Simulation summary

Task: estimate the optB88-vdW result for Pt3RhZn4 (P4/mmm, tetragonal).
Answer: DOS within ~0.4 eV of E_F 0.262 states/eV per atom

Q: What does HSEsol give for a (101)-oriented surface of Hf4MgZn (P4/mmm, tetragonal) (t_film = 12.2 Å)?
A: The calculated band gap E_g is 0.00 eV.

Q: What does rVV10 give for In substituting for Sn (site 1 of 2) in TiSn2PtSe8 (P3m1) (1 in 6) (remark: doubtful)?
A: The net μ_spin per cell is 0.125 Bohr magnetons and the maximum local spin moment is 0.043 Bohr magnetons.

Q: What does EAM (force field) give for Al2NiPtTi2 (P-6m2, hexagonal)?
A: The Voigt–Reuss–Hill shear modulus is 21.32 GPa, the E_Hill is 59.72 GPa, the elastic stiffness constant C11 is 135.0 GPa, the elastic stiffness constant C12 is 93.48 GPa, the elastic stiffness constant C13 is 61.68 GPa and the elastic stiffness constant C33 is 203.4 GPa.

Task: estimate the PBEsol result for Ag3FrS2 (P-3m1, trigonal).
Answer: median optical transition energy 4.758 eV

Q: What does rVV10 give for Ta2Ge (I4/mcm)?
A: The DOS within ~0.4 eV of E_F is 0.623 states/eV per atom.

Task: estimate the LDA result for Al substituting for Ga in V5Ga2Si (I4/mcm) (12.5% Al).
Answer: DOS within ~0.4 eV of E_F 0.640 states/eV per atom

Task: estimate the HSE06 result for a (110)-oriented surface of Cu4Mo (I4/mmm, tetragonal) (t_film = 7.2 Å).
Answer: calculated band gap E_g 0.00 eV

Q: What does rVV10 give for a neutral Ti antisite on the vanadium site (Ti_V) in Hf2S10TiV2 (P-3m1, trigonal) (45-atom simulation cell)?
A: The DOS within ~0.4 eV of E_F is 0.363 states/eV per atom, the spin polarisation near the Fermi level is 64.45 %, the net μ_spin per cell is 5.035 Bohr magnetons and the maximum local spin moment is 1.133 Bohr magnetons.

Task: estimate the r²SCAN result for Lu substituting for Ti in Ti2Rh (I4/mmm) (1 in 18).
Answer: length of lattice vector a 3.070 Å, cell length c 9.874 Å, ⟨d⟩ from the doped site to its 14 NNs 2.956 Å and change in average atomic volume 2.040 %

Task: estimate the CHGNet 0.3.0 (machine-learned potential) result for the (010) surface of SrMn2F6 (C2/m) (4.1 Å film) (remark: not the ground state).
Answer: surface energy 0.29 J m-2

Q: What does r2SCAN+D4 give for As at the N position (As_N) in w-boron nitride (1 out of 36)?
A: The substitution energy E_sub is 9.96 eV.

Q: What does PBEsol give for WGa4 (Im-3m)?
A: The calculated highest occupied to lowest unoccupied eigenvalue gap is 0.000 eV.

Q: What does PBEsol give for a (100)-oriented surface of S2Sc2Se (Immm, orthorhombic) (t_film = 11.1 Å)?
A: The CBM depth below vacuum is 4.06 eV.

Q: What does r²SCAN give for La6BiSe5 (C2/m)?
A: The length of lattice vector a is 7.596 Å, the cell parameter along the b axis is 13.17 Å, the cell length c is 7.604 Å, the mass density is 6.661 g cm⁻³, the average distance from each atom to its closest neighbor is 3.053 Å and the conventional unit cell angle β is 109.6 °.

Q: What does r²SCAN give for the (110) surface of BaMg3 (Fm-3m) (5.5 Å film)?
A: The average distance from each atom to its closest neighbor is 3.183 Å, the slab thickness between the outermost nuclei is 4.393 Å and the shortest interatomic distance is 3.044 Å.

Q: What does N12 give for Co at the Ni position (Co_Ni) in Mn2NiRh9 (P4/mmm, tetragonal) (1 out of 4) (remark: doubtful)?
A: The DOS within ~0.4 eV of E_F is 1.391 states/eV per atom, the spin polarisation near the Fermi level is 26.99 %, the net μ_spin per cell is 15.08 Bohr magnetons and the maximum local spin moment is 2.834 Bohr magnetons.

Task: estimate the LDA result for Cl6Cs2KMo (Fm-3m, cubic).
Answer: orientationally averaged effective hole mass (harmonic average) 3.075 m_e and maximum local spin moment 2.338 Bohr magnetons

Task: estimate the HSE12s result for Cr3SiZr2 (P63/mmc, hexagonal).
Answer: DOS within ~0.4 eV of E_F 0.692 states/eV per atom

Q: What does r²SCAN give for a neutral Ga self-interstitial (Ga_i) in Ga2PdPt3Y2 (P3m1, trigonal) (32-atom simulation cell)?
A: The DOS within ~0.4 eV of E_F is 0.432 states/eV per atom.

Q: What does optB86b-vdW+SOC give for elemental iron (Fe) (Fm-3m, cubic) (remark: doubtful)?
A: The calculated band gap E_g is 0.00 eV.
As measured, Fe (Im-3m) has a band gap of 0 eV (a metal, no gap).

Task: estimate the r2SCAN+rVV10 result for a (101)-oriented surface of CoHf5Ru4 (P4/mmm, tetragonal) (t_film = 9.4 Å).
Answer: surface energy 3.10 J m-2

Task: estimate the r²SCAN result for a (101)-oriented surface of AlFe2 (I4/mmm, tetragonal) (t_film = 13.6 Å).
Answer: average distance from each atom to its closest neighbor 2.478 Å, slab thickness between the outermost nuclei 12.99 Å and shortest interatomic distance 2.393 Å

Q: What does mBEEF give for Al7Ba2Ge (P-4m2, tetragonal)?
A: The DOS within ~0.4 eV of E_F is 0.251 states/eV per atom.

Q: What does r²SCAN give for a (110)-oriented surface of Ge2Sn (Cmcm, orthorhombic) (8.2 Å layer with hydrogen surface passivation)?
A: The ionization potential is 4.76 eV.

Q: What does PET-OMat-S (machine-learned potential) give for Hg3Zn3Se3STe2 (Cm)?
A: The Voigt–Reuss–Hill shear modulus is 17.78 GPa, the E_Hill is 47.06 GPa, the highest Γ-point phonon frequency of the simulation cell is 265.9 cm^-1, the energy of mixing ΔE_mix (reference states: Hg3Zn3Se4Te2 and Hg3Zn3S4Te2, both in space group Cm) is -3.285 meV atom⁻¹, the Poisson's ratio (Hill) is 0.323 and the aggregate compressional wave velocity V_P is 3.253 km/s.

Task: estimate the HSE06 result for a neutral Al antisite on the Cu site (Al_Cu) (next to 6 Al and 8 Cu) in Al3Cu4 (R-3, rhombohedral) (28-atom simulation cell).
Answer: DOS within ~0.4 eV of E_F 0.207 states/eV per atom

Q: What does r2SCAN+rVV10 give for Nb2Ni7 (C2/m, monoclinic) (remark: doubtful: it includes the strain energy of another functional's geometry)?
A: The enthalpy of formation is -0.24 eV per atom.

Q: What does r²SCAN give for a neutral Nb antisite on the Ti site (Nb_Ti) in Nb2Ti (I4/mmm, tetragonal) (27-atom simulation cell) (remark: doubtful: the result may have an error that comes from the set-up or the analysis)?
A: The average nearest-neighbor outward relaxation at the defect site is 0.004 Å.

Q: What does GFN1-xTB (tight binding) give for Cl at the Se position (Cl_Se) in Mo3S6Se2Ta (P-6m2, hexagonal) (1 out of 8) (remark: doubtful: it relaxed to a cell whose proportions differ from the given one's by over 8%)?
A: The DOS within ~0.4 eV of E_F is 0.183 states/eV per atom.

Task: estimate the r2SCAN+rVV10 result for Ga at the Co position (Ga_Co) in Al2CoRh (Fm-3m, cubic) (1 out of 8).
Answer: substitution energy E_sub 2.10 eV

Q: What does r²SCAN give for the (101) surface of Nb5Cu (P4/mmm) (12.4 Å film)?
A: The vacuum work function is 3.47 eV.